formula; space group; method; result
Y5Rh2Te; I4/mcm; DFT (r2SCAN); "real part of the dielectric function at 633 nm 0.74; imaginary permittivity ε″ at 633 nm 16"
Ni3Zn2Ga; P-3m1; DFT (r2SCAN); "wavelength of the dip in R(λ) 400 nm; reflectivity at the dip 24 %"
orthorhombic BaCuCrS3; Cmcm; DFT (r2SCAN); "average Bader volume of Ba 24.8 Å^3; average Bader volume of Cu 11.7 Å^3; average Bader volume of Cr 10.4 Å^3; average Bader volume of S 24.4 Å^3"
monoclinic LaYRu2Si4; Pm; DFT (r2SCAN); elastic constant C46 -4.9 GPa
Sc3MgN; Pm-3m; DFT (r2SCAN); DOS(EF) 0.77 per eV per atom
rhombohedral LaScS2; R3m; DFT (r2SCAN); "real part of the dielectric function at 633 nm -3.3; imaginary permittivity ε″ at 633 nm 3.9"
monoclinic NiPt5; C2/m; DFT (r2SCAN); "mean net atomic charge of Ni from Bader analysis 0.59 e; mean net atomic charge of Pt from Bader analysis -0.12 e"
VCoRuSi; F-43m; DFT (r2SCAN); "real part of the dielectric function at 633 nm 27; imaginary permittivity ε″ at 633 nm 11"